When ordered Sn0.5Ge0.5 (P6_3mc, #186) is calculated with DFT-HSE06 (remark: doubtful: the step to a band edge, which was taken from another method's bands, may not hold here), the theoretical highest occupied to lowest unoccupied eigenvalue gap is 0.000 eV.
We ran DFT-PBEsol on a neutral H interstitial in layered LiCoO2 (R-3m) (28-atom cell) and found that its theoretical highest occupied to lowest unoccupied eigenvalue gap is 0.000 eV.
When titanium replacing niobium (Ti(Nb)) (site 4 of 4) in Nb6AsP5 (C2, #5) (16.7% Ti) is calculated with revPBE, the theoretical highest occupied to lowest unoccupied eigenvalue gap is 0.000 eV.
We ran HSEsol on ScHo3N4 (Pm-3m, #221) (remark: not the ground state) and found that its theoretical highest occupied to lowest unoccupied eigenvalue gap is 0.102 eV and its largest atomic spin magnetic moment is 3.966 Bohr magnetons.
We ran DFT-PBEsol on a neutral Sb vacancy (site 5 of 6) in GaAl5Sb6 (Pm) (24-atom cell) and found that its theoretical highest occupied to lowest unoccupied eigenvalue gap is 0.000 eV.
We ran HSE06@PBE on silver replacing cadmium (Ag(Cd)) in H2CdO2 (P-3m1, #164) (16.7% Ag) and found that its theoretical highest occupied to lowest unoccupied eigenvalue gap is 2.011 eV, its total magnetic moment per cell is 1 Bohr magnetons and its largest atomic spin magnetic moment is 0.453 Bohr magnetons.
We ran DFT (LDA) on a neutral selenium-on-molybdenum antisite (Se(Mo)) (site 2 of 3) in ordered MoS0.5Se1.5 (P-6m2, #187) (36-atom cell) and found that its theoretical highest occupied to lowest unoccupied eigenvalue gap is 0.000 eV.
We ran mBJ on cadmium replacing indium (Cd(In)) in CuPt-ordered In0.5Ga0.5Sb (1 in 7) and found that its theoretical highest occupied to lowest unoccupied eigenvalue gap is 0.000 eV.
We ran DFT-PBEsol on TiWN2 (Pmm2) and found that its theoretical highest occupied to lowest unoccupied eigenvalue gap is 0.000 eV.
When a neutral tin vacancy (V(Sn)) in SnGe3Se3Te (Pm, #6) (32-atom cell) is calculated with DFT (LDA), the theoretical highest occupied to lowest unoccupied eigenvalue gap is 0.000 eV.
When aluminum replacing zinc (Al(Zn)) (site 3 of 3) in Zn3Cd2MgO6 (P3m1, #156) (16.7% Al) is calculated with DFT-HSE06, the theoretical highest occupied to lowest unoccupied eigenvalue gap is 0.000 eV.
We ran HSE06+D4 on N substituting for O (site 3 of 3) in Mg2Zn3O5 (Imm2) (10% N) and found that its theoretical highest occupied to lowest unoccupied eigenvalue gap is 1.319 eV.